Simulation summary

| compound | space group | functional | remark | ΔH<sub>f</sub> [eV atom⁻¹] |
|---|---|---|---|---|
| hexagonal V<sub>4</sub>GaC<sub>2</sub>As | P-6m2 | DFT-r2SCAN | - | -0.62 |
| Zr6FeBi2 | P-62m | DFT-r2SCAN | - | -0.32 |
| Rb2InBr4Cl | I4mm | DFT (LDA) | doubtful: it includes the strain energy of another functional's geometry | -1.59 |
| LaHg2Cd | Fm-3m | DFT (LDA) | - | -0.56 |